First-principles data

Calculations on the Si-terminated (021) surface of C49-TiSi2 containing one Sn-on-Ti point defect at a depth of 1.3 Å (setting a < c < b, Sn not retained on the lattice site) with rev-vdW-DF2 (remark: the real surface would probably be partly covered by its own adatoms) yield a height of Sn above the clean surface's top atoms of 0.90 Å, a displacement of Sn from the lattice site of 2.20 Å, a distance from Sn to the nearest Si of 2.70 Å, a Bader charge of Sn of 0.38 e and a largest displacement of a host atom of 0.25 Å. With rev-vdW-DF2, we obtain for Sn in place of one Mo atom 0.1 Å below the Mo/Si-terminated tetragonal MoSi2(110) surface (Sn relaxes off the site) a height of Sn above the clean surface's top atoms of 1.73 Å, a displacement of Sn from the lattice site of 2.01 Å, a distance from Sn to the nearest Si of 2.69 Å, a Bader charge of Sn of 0.28 e and a largest displacement of a host atom of 0.46 Å.